Calculated properties

r²SCAN+U gives O3 Sb1 Y1 (No. 148) an enthalpy of formation of -2.66 eV/atom.